Calculated properties

With RPBE, we obtain for a single W atom adsorbed on the Ru(0001) surface at 1/4 ML S coverage (remark: not checked against measurements; the added element's arrangement is assumed) an Ed (hopping, easiest direction) of 0.922 eV.